First-principles data

* Al6AuLa (P4/mmm): r2SCAN meta-GGA magnetic moment 0.00 Bohr magnetons per atom
* ZrPaSrNaO6 (P2_1): r2SCAN meta-GGA magnetic moment 0.00 Bohr magnetons per atom